{"formula": "departure of COF₂ from H₂(H₃C)Si-OCF₃", "xc": "ωB97M-V (PySCF, def2-TZVPD)", "barrier [eV]": 1.380, "reaction energy [eV]": -0.007}